DFT results

We ran DFT-r2SCAN on Cl on the Si site at the (131) twin boundary in C54 TiSi2 (solute coverage of one atom per 0.73 nm², a < b < c setting) (remark: not checked against measurements) and found that its Rice-Wang ΔW_sep per solute, most favorable free-surface site on either side of the fracture (< 0 embrittling) is -3.30 eV, its change in work of separation per unit area (solute at its most stable site on either fracture surface) is -0.72 J/m² and its E(solute at its most stable site on either fracture surface) − E(solute substituted in bulk TiSi2) is -3.65 eV.
When an O atom (bonded to 3 Ga at 1.89 to 1.94 Å) (the lower in coupling of 2 such) in amorphous Ga2O3 (defect-free, quenched sample 3) is calculated with r²SCAN with semicore states (remark: such values missed their lab check; a learned potential made the glass), the ¹⁷O quadrupole coupling C_Q (eQV_zz/h) is 5.49 MHz.
When an N atom (bonded to 2 C and Ta; one of 2 alike) of intact adsorbed Ta(NMe2)5 on bare Mo(110) surface (adsorbate coverage of 0.89 per nm²) is calculated with PBEsol ΔSCF on r²SCAN+rVV10 geometries (remark: not checked against measurements; partly dissociated, with a bond stretched by over 18%; at best metastable, as a reacted form is lower; the hole is probably overscreened in this small cell; a charge-transfer final state, so the main line may lie higher), the core-level N 1s binding-energy shift (relative to N bonded to 2 C and Ta in gaseous Ta(NMe2)5, 1.45, 1.45 and 1.98 Å from its heavy neighbours, after adding the adsorbate-free surface's work function) is -0.55 eV.
When an isolated pair of neutral Li and Y atoms (lowest electronic state found) is calculated with scalar-relativistic r²SCAN, the highest occupied molecular orbital (HOMO) energy at r = 0.35 Å is -3.33 eV, the highest occupied molecular orbital (HOMO) energy at r = 0.4 Å is -2.84 eV, the highest occupied molecular orbital (HOMO) energy at r = 0.45 Å is -2.81 eV, the highest occupied molecular orbital (HOMO) energy at r = 0.5 Å is -2.75 eV, the highest occupied molecular orbital (HOMO) energy at r = 0.6 Å is -3.84 eV and the highest occupied molecular orbital (HOMO) energy at r = 0.7 Å is -3.97 eV.
We ran r²SCAN+rVV10 on the reaction O-H* + Ru(C6H6)(chd) → O-Ru(C6H6)(chd·H)* (Ru(C6H6)(chd) = (benzene)(1,3-cyclohexadiene)ruthenium) at a full inhibitor layer of acetic acid (bound by AcOH + OH* → C2H3O2* + H2O; 3.4 per nm²), less one molecule per cell, on amorphous SiO2 surface with an OH density of 4.1 nm⁻² (1.45 nm² supercell) (remark: not checked against measurements; a spectator ligand has slipped on or left its metal; one patch of a glass that a learned potential made; the slab has a lower form) and found that its reaction energy to the adsorbed products, relative to the separated reactants is 0.27 eV.
We ran transition-state theory on optB88-vdW//r²SCAN+rVV10 on the reaction [C2H3O2]* + Ru(dmbd)(CO)3 → [C2H3O2]Ru(dmbd)(CO)2* + CO (Ru(dmbd)(CO)3 = tricarbonyl(2,3-dimethylbutadiene)ruthenium) at a full inhibitor layer of acetic acid (bound by AcOH → C2H3O2* + ½ H2; 7.6 per nm²), less one molecule per cell, on pristine Ru(0001) (1.57 nm² periodic slab, gas held at 10 Pa) (remark: not checked against measurements; from a constrained structure, not a true saddle; the true top may be higher; with estimated vibrations) and found that its log10 k_fwd (k_fwd in s⁻¹, adsorbed reactant) at 250 °C is -12.5.
We ran RPBE//rev-vdW-DF2 on TiCpCl3 adsorbed on N/Ti-terminated TiN(100) (remark: the same calculation in rev-vdW-DF2 missed its lab check on binding energies) and found that its adsorption Gibbs free energy ΔG_ads(T, p) at T = 200 °C and p = 10 Pa, harmonic approximation is 0.52 eV, its adsorption Gibbs free energy ΔG_ads(T, p) at T = 300 °C and p = 10 Pa, harmonic approximation is 0.79 eV and its adsorption Gibbs free energy ΔG_ads(T, p) at T = 400 °C and p = 10 Pa, harmonic approximation is 1.05 eV.
When an ordered monolayer of the phosphonic acid C4H11O3P (R-PO(OH)2 → RPO3H* + ½ H2, R = butyl) on clean copper (100) surface (4.51 molecules/nm², 2 per cell) is calculated with optB88-vdW on rev-vdW-DF2 geometries (remark: not checked against measurements; noisy by about 0.05 eV), the work function of the bare surface is 4.83 eV.
We ran r²SCAN with HSE06 band edges on Sn-site B in tetragonal rutile SnO2 (at the chemical-potential limit giving the lowest formation energy, Δμ(B) = -4.7 eV, Δμ(Sn) = -3.41 eV (elemental references)) (remark: not checked against measurements) and found that its ΔEf(q = +3) with the Fermi energy at the VBM is 1.86 eV, its ΔEf(q = +2) with the Fermi energy at the VBM is 2.28 eV, its ΔEf(q = +1) with the Fermi energy at the VBM is 3.95 eV and its ΔEf(q = -1) with the Fermi energy at the VBM is 6.05 eV.
When Os on Hf's site in monoclinic HfO2 (P21/c) (net spin 1 μB at charge -3 and 0 μB at charge -4, in a metastable form at charge -3) is calculated with HSE06 + one-dimensional multiphonon theory (remark: one charge is never the lowest (negative U); the repulsion is overstated; such values missed their lab check badly, and real capture can be far faster), the electron-capture cross section of the -3 charge state at room temperature, direct multiphonon process is 6e-21 cm², the electron-capture cross section of the -3 charge state at 150 K, direct multiphonon process is 1e-22 cm², the electron-capture cross section of the -3 charge state at 450 K, direct multiphonon process is 4.5e-20 cm², the Cn (300 K, direct multiphonon capture, defect charge q = -3 before capture) is 5.6e-14 cm³/s and the Ea of the electron capture cross section around 300 K, defect initially in charge state -3 is 0.14 eV.
When the reaction Pt(CH3)(Cp)* → Pt(Cp)* + CH3* on Si-terminated PtSi(011) (axes b < a < c) is calculated with harmonic transition-state theory on RPBE//rev-vdW-DF2 (remark: the saddle is mainly another motion than the bond's breaking), the 300 °C reverse rate constant per site at unit coverages, log10(k/s⁻¹) is -1.0.
We ran DFT-HSE06 on the fluorine-on-oxygen substitutional defect in amorphous indium-gallium-zinc oxide (In:Ga:Zn molar ratio of 2:2:1) (site mean, EF set to the CBM, μ values = ½E(F2) and ½E(O2)) (remark: a learned potential made the glass; not checked against measurements; some sites trap no further electrons; some of its traps are shallow in r2SCAN, and may ionise in a larger cell) and found that its charged-state formation energy (q = -1) is 0.43 eV.